Computed values

Calculations on Hf3Rh4Zn (No. 166) with r²SCAN yield a mean atoms-in-molecules (AIM) basin volume for Hf of 12.6 Å3, a mean atoms-in-molecules (AIM) basin volume for Rh of 19.9 Å3 and a mean atoms-in-molecules (AIM) basin volume for Zn of 13.1 Å3.
Calculations on KInF3 (No. 12) with r²SCAN yield a mean atoms-in-molecules (AIM) basin volume for K of 20.1 Å3, a mean atoms-in-molecules (AIM) basin volume for In of 16.4 Å3 and a mean atoms-in-molecules (AIM) basin volume for F of 16.3 Å3.
With r²SCAN, we obtain for LaY4S6 (Cmcm) a mean atoms-in-molecules (AIM) basin volume for La of 21.2 Å3, a mean atoms-in-molecules (AIM) basin volume for Y of 15.1 Å3 and a mean atoms-in-molecules (AIM) basin volume for S of 28.3 Å3.
Calculations on BaMgAgGe2 (I-4m2) with r²SCAN yield a mean atoms-in-molecules (AIM) basin volume for Ba of 26.6 Å3, a mean atoms-in-molecules (AIM) basin volume for Mg of 7.4 Å3, a mean atoms-in-molecules (AIM) basin volume for Ag of 24.4 Å3 and a mean atoms-in-molecules (AIM) basin volume for Ge of 29.9 Å3.
Calculations on CaTeO3·H2O (No. 14) with r²SCAN+rVV10 yield a mean atoms-in-molecules (AIM) basin volume for Ca of 11.8 Å3, a mean atoms-in-molecules (AIM) basin volume for H of 1.5 Å3, a mean atoms-in-molecules (AIM) basin volume for Te of 19.7 Å3 and a mean atoms-in-molecules (AIM) basin volume for O of 15.9 Å3.
Calculations on CdAl2Se2S2 (C2) with r²SCAN yield a mean atoms-in-molecules (AIM) basin volume for Cd of 20.7 Å3, a mean atoms-in-molecules (AIM) basin volume for Al of 5.7 Å3, a mean atoms-in-molecules (AIM) basin volume for Se of 36.5 Å3 and a mean atoms-in-molecules (AIM) basin volume for S of 32.7 Å3.
With r²SCAN, we obtain for La2Ga3Al5 (No. 72) a mean atoms-in-molecules (AIM) basin volume for La of 23.6 Å3, a mean atoms-in-molecules (AIM) basin volume for Ga of 27.3 Å3 and a mean atoms-in-molecules (AIM) basin volume for Al of 15.5 Å3.
Calculations on Mg2Zn4Ga5 (No. 71) with r²SCAN yield a mean atoms-in-molecules (AIM) basin volume for Mg of 7.0 Å3, a mean atoms-in-molecules (AIM) basin volume for Zn of 19.3 Å3 and a mean atoms-in-molecules (AIM) basin volume for Ga of 19.6 Å3.
With r²SCAN+U, we obtain for Cs2UI2Cl4 (I4/mmm) a mean atoms-in-molecules (AIM) basin volume for Cs of 42.0 Å3, a mean atoms-in-molecules (AIM) basin volume for U of 19.6 Å3, a mean atoms-in-molecules (AIM) basin volume for I of 53.1 Å3 and a mean atoms-in-molecules (AIM) basin volume for Cl of 36.9 Å3.
With r²SCAN, we obtain for KHgP3O9 (P212121) a mean atoms-in-molecules (AIM) basin volume for K of 19.1 Å3, a mean atoms-in-molecules (AIM) basin volume for Hg of 18.2 Å3, a mean atoms-in-molecules (AIM) basin volume for P of 2.9 Å3 and a mean atoms-in-molecules (AIM) basin volume for O of 16.3 Å3.
Calculations on MnSbO2(PO4) (No. 60) with r²SCAN+U yield a mean atoms-in-molecules (AIM) basin volume for Mn of 10.3 Å3, a mean atoms-in-molecules (AIM) basin volume for Sb of 8.8 Å3, a mean atoms-in-molecules (AIM) basin volume for P of 2.7 Å3 and a mean atoms-in-molecules (AIM) basin volume for O of 12.5 Å3.
Calculations on half-Heusler TiPtGe (F-43m) with r²SCAN yield a mean atoms-in-molecules (AIM) basin volume for Ti of 10.3 Å3, a mean atoms-in-molecules (AIM) basin volume for Pt of 24.4 Å3 and a mean atoms-in-molecules (AIM) basin volume for Ge of 17.9 Å3.
With r²SCAN+rVV10, we obtain for Cs2MgU2Te6 (No. 12) a mean atoms-in-molecules (AIM) basin volume for Cs of 40.5 Å3, a mean atoms-in-molecules (AIM) basin volume for Mg of 7.2 Å3, a mean atoms-in-molecules (AIM) basin volume for U of 22.8 Å3 and a mean atoms-in-molecules (AIM) basin volume for Te of 49.0 Å3.
With r²SCAN, we obtain for Mg3Zr2 (No. 166) a mean atoms-in-molecules (AIM) basin volume for Mg of 20.0 Å3 and a mean atoms-in-molecules (AIM) basin volume for Zr of 28.4 Å3.
With r²SCAN, we obtain for LaScGa2 (No. 225) a mean atoms-in-molecules (AIM) basin volume for La of 23.0 Å3, a mean atoms-in-molecules (AIM) basin volume for Sc of 13.8 Å3 and a mean atoms-in-molecules (AIM) basin volume for Ga of 27.3 Å3.
Calculations on K2MgSiO4 (No. 29) with r²SCAN yield a mean atoms-in-molecules (AIM) basin volume for K of 18.7 Å3, a mean atoms-in-molecules (AIM) basin volume for Mg of 5.0 Å3, a mean atoms-in-molecules (AIM) basin volume for Si of 2.8 Å3 and a mean atoms-in-molecules (AIM) basin volume for O of 17.8 Å3.